HfO2, recoiling Hf atom, baddeleyite structure, monoclinic, a < b < c, β = 99°, O coordination 7, 192 atoms at 0 K, recoil vector about 3° from [-100], angle to nearest bond 46°, passing the O atom 3.4 Å ahead at a distance of 0.9 Å, individual MD run with 46.9 eV given to the struck atom by r2SCAN molecular dynamics -> ΔE_pot at 92.2 fs (relative to the pristine crystal) 28.76 eV, ΔE_pot at 137.99 fs (relative to the pristine crystal) 29.95 eV, ΔE_pot at 206.23 fs (relative to the pristine crystal) 28.75 eV, ΔE_pot at 311.58 fs (relative to the pristine crystal) 27.23 eV, ΔE_pot at 463.56 fs (relative to the pristine crystal) 22.93 eV, ΔE_pot at 694.85 fs (relative to the pristine crystal) 18.39 eV
WS2, recoiling W atom, 2H form, one trajectory with 15.7 eV transferred to an atom bound to 6 sulfur atoms, supercell of 150 atoms at 0 K on the r2SCAN+rVV10 lattice, initial momentum approx. 3° off [0001] and 48° off the direction toward a bonded neighbour, its line passing 0.2 Å from the S site 4.7 Å further on by r2SCAN molecular dynamics -> ΔE_pot at 10.93 fs (relative to the pristine crystal) 2.40 eV, ΔE_pot at 13.96 fs (relative to the pristine crystal) 3.41 eV, ΔE_pot at 20.58 fs (relative to the pristine crystal) 4.84 eV, ΔE_pot at 28.28 fs (relative to the pristine crystal) 5.59 eV, ΔE_pot at 45.9 fs (relative to the pristine crystal) 9.57 eV, ΔE_pot at 61.82 fs (relative to the pristine crystal) 11.58 eV
BN, recoiling N atom, h-BN structure, bonded to 3 B, 192-atom cell, 0 K, r2SCAN+rVV10 lattice parameters, PKA direction [-0.1 -0.52 0.62 1] in four-index notation, 77° off-bond, 1.2 Å impact parameter on the B atom 3.0 Å ahead, individual trajectory, recoil energy 24.8 eV by DFT (r2SCAN) (remark: not checked against measurements) -> trajectory's peak potential energy above that of the defect-free crystal 19.85 eV
Sb2Te3, recoiling Te atom, tetradymite structure, 6 bonded Sb neighbours, 140-atom simulation cell, 0 K, lattice from r2SCAN+rVV10, PKA velocity along [-0.35 1 -0.65 0.03], misaligned 36° from the nearest bond direction, straight-line closest approach 0.9 Å to the Te atom 4.2 Å downstream, single MD trajectory after a 10.9 eV recoil by HSE06 on r2SCAN geometries (remark: not checked against measurements) -> trajectory's peak potential energy above that of the defect-free crystal 7.50 eV